First-principles data

We ran r2SCAN+D3(BJ) on an atomically thin sheet of 1T-SnSSe (3 monolayers) and found that its hole eff. mass (directional harmonic avg.) is 0.428 mₑ. When BST50 (BaSrTi2O6) (R3m) is calculated with r²SCAN (remark: doubtful), the hole eff. mass (directional harmonic avg.) is 1.462 mₑ.